Calculated properties

Task: estimate the hybrid DFT (HSE06) result for the (110) surface of MgHN [Ama2] (5.3 Å film).
Answer: calculated E$_{gap}$ 2.87 eV

Q: What does HLE16 give for tetragonal LiAg$_{3}$Cl$_{4}$(100) surface [#121] (14.5-Å-thick slab)?
A: The ionisation energy is 9.10 eV.

Task: estimate the hybrid DFT (HSE06) result for the (11-20) surface of Pb3SnO6 [R-3] (5.9 Å film).
Answer: ionisation energy 5.87 eV

Q: What does TASK give for the (110) surface of MgAgP [F-43m] (10.7 Å film)?
A: The electron affinity is 2.86 eV.

Task: estimate the optB88-vdW result for a W dopant on a Zn site in orthorhombic ZnGeN$_{2}$ [#33] (1 in every 8 substituted) (remark: doubtful: the moment doesn't fit the electron count, so bands are partly filled on this k-mesh).
Answer: total spin magnetic moment of the cell 0.874 Bohr magnetons and max. atomic spin moment m$_{s}$ 0.618 Bohr magnetons

Task: estimate the DFT (r2SCAN) result for a Hf dopant on a Ba site (5-fold site) in triclinic Ba$_{4}$Au$_{3}$ [#2] (1 in every 20 substituted).
Answer: density of states within about 0.4 eV of the Fermi energy 0.789 states/eV per atom

Q: What does DFT-PBEsol give for neutral antisite Ca on the Ti sublattice in rhombohedral CaTiO$_{3}$ [#148] (40-atom supercell, referenced to the pure elements)?
A: The formation energy is 6.53 eV.

Task: estimate the OFR2 result for a neutral Rh vacancy in HfRh2Al5 [I4/mmm] (40-atom cell, from the pure elements) (remark: doubtful: it includes the strain energy of another functional's geometry).
Answer: formation energy 2.01 eV

Q: What does DFT (LDA) give for a Mg dopant on a Ti site in hexagonal TiCu$_{2}$ [#191] (1 in every 9 substituted) (remark: doubtful: it includes the strain energy of another functional's geometry)?
A: The substitution energy E$_{sub}$ is 1.13 eV.

Q: What does hybrid DFT (HSE06) give for ThHfCa2Br12 [Pmm2] (remark: doubtful: it includes the strain energy of another functional's geometry)?
A: The ΔH$_{mix}$ relative to CaThBr$_{6}$ (Pmma) and CaHfBr$_{6}$ (Pmma) is 14.52 meV per atom.

Q: What does DFT-PBEsol give for Fr2NiF4 [I4/mmm] (remark: doubtful)?
A: The CBM effective mass is 6.33 mₑ.

Task: estimate the hybrid DFT (HSE06) result for a (100) slab of Sc$_{2}$ZrIn (~13 Å slab cut parallel to the {110} planes of the tetragonal parent structure).
Answer: calculated E$_{gap}$ 0.00 eV